Computed values

Q: What does BEEF-vdW give for NbWSi₃C₅ [P3m1]?
A: The D(E) averaged from about 0.4 eV below to about 0.4 eV above E_F is 0.306 states/eV per atom.

Task: estimate the optB86b-vdW result for Ta-site Nb in TaIr [I4₁/amd] (1 of 18 replaced).
Answer: D(E) averaged from about 0.4 eV below to about 0.4 eV above E_F 0.613 states/eV per atom

Task: estimate the r2SCAN+rVV10 result for Zn-site Cd in Fe₂ZnAl [I-4m2] (1 of 9 replaced).
Answer: D(E) averaged from about 0.4 eV below to about 0.4 eV above E_F 0.515 states/eV per atom, spin polarization near the Fermi level -47.39 %, total magnetic moment per cell 44.94 Bohr magnetons and maximum atom-resolved spin moment 2.690 Bohr magnetons

Q: What does GGA-PBEsol give for a neutral Pt vacancy defect (site 1 of 3) in Pt₅Pd₃ [R-3m] (32-atom host supercell)?
A: The D(E) averaged from about 0.4 eV below to about 0.4 eV above E_F is 1.581 states/eV per atom.

Task: estimate the r2SCAN+SOC result for a neutral Ca-on-Pd antisite defect (site 2 of 3) in Ca₂Pd₄InSb₃ [P-4m2] (30-atom host supercell).
Answer: D(E) averaged from about 0.4 eV below to about 0.4 eV above E_F 0.418 states/eV per atom

Task: estimate the GGA-PBEsol result for Fe-site Ga in Fe₂Al₃Si [Fd-3m] (1 of 8 replaced) (remark: doubtful: the average over energy may be far from the value at the Fermi level itself, and can even change the other way).
Answer: D(E) averaged from about 0.4 eV below to about 0.4 eV above E_F 0.538 states/eV per atom

Task: estimate the rev-vdW-DF2 result for Zr-site Ti in CdI2-type zirconium ditelluride (doped with 25% titanium).
Answer: D(E) averaged from about 0.4 eV below to about 0.4 eV above E_F 0.397 states/eV per atom

Q: What does HSEsol give for a neutral Au vacancy (next to 8 Au, 2 Ga and 2 Zn) in Au6ZnGa [C2/m] (32-atom cell) (remark: doubtful)?
A: The D(E) averaged from about 0.4 eV below to about 0.4 eV above E_F is 0.225 states/eV per atom.

Q: What does r2SCAN+D3(BJ)+SOC give for vanadium-site Sn in A15 V₃Ir (1 of 24 replaced)?
A: The D(E) averaged from about 0.4 eV below to about 0.4 eV above E_F is 0.713 states/eV per atom.

Task: estimate the GGA-PBEsol result for Ir-site Hf in Cu3Au-type NbIr₃ (1 of 24 replaced).
Answer: D(E) averaged from about 0.4 eV below to about 0.4 eV above E_F 0.469 states/eV per atom

Q: What does r²SCAN give for Nb substituting for Hf in Hf4RuRh3 [I4/mmm] (1 in 16)?
A: The D(E) averaged from about 0.4 eV below to about 0.4 eV above E_F is 0.767 states/eV per atom.

Q: What does GGA-PBEsol give for Y₂AuZn [P4/mmm]?
A: The D(E) averaged from about 0.4 eV below to about 0.4 eV above E_F is 0.731 states/eV per atom.

Task: estimate the r2SCAN+D3(BJ)-ATM result for Sc3Pt7Si4 [P-1].
Answer: D(E) averaged from about 0.4 eV below to about 0.4 eV above E_F 0.412 states/eV per atom

Q: What does rMS-RPBEl give for Sr₃HfNb₂O₉ [P4/mmm]?
A: The D(E) averaged from about 0.4 eV below to about 0.4 eV above E_F is 0.171 states/eV per atom.

Task: estimate the GGA-PBEsol result for ReAgF₆ [R-3].
Answer: D(E) averaged from about 0.4 eV below to about 0.4 eV above E_F 0.504 states/eV per atom, spin polarization near the Fermi level 99.83 % and maximum atom-resolved spin moment 1.096 Bohr magnetons

Task: estimate the r2SCAN+rVV10 result for C15 NbCr₂.
Answer: D(E) averaged from about 0.4 eV below to about 0.4 eV above E_F 1.023 states/eV per atom